DFT (r2SCAN) predicts that neutral Vac_N in WC-type NV has a change of the net moment by a vacancy of 0.00 μB.
r2SCAN+U+rVV10 predicts that trigonal As2CoO6 in #162 has a shear modulus of 90 GPa and a Young's modulus of 231 GPa.